| Formula | Space group | Case | Theory | Remark | Result |
|---|---|---|---|---|---|
| AuAgIr₂Lu₄C₂ | I4/mmm, tetragonal | sheared by +1.12% between the [100] and [001] axes | HISS | - | theoretical E_g 0.00 eV |
| SnGaAu₂Sr | Imm2, orthorhombic | - | HSE | - | E_f -0.54 eV atom⁻¹ |
| TiMo₂S₅Se | Cm, monoclinic | at the lattice parameters of Hf₂TiS₅Se | rVV10 | - | min. optical phonon freq. at Γ (imag. as negative) -25.67 cm⁻¹ |
| In₂TeS | Pmn2₁, orthorhombic | +1% axial strain in the [001] direction | GGA-PBEsol | doubtful: it relaxed to a cell whose proportions differ from the given one's by over 8% | strain energy per atom 0.639 meV/atom; longitudinal stress in uniaxial tension (+) or compression (−) 0.744 GPa |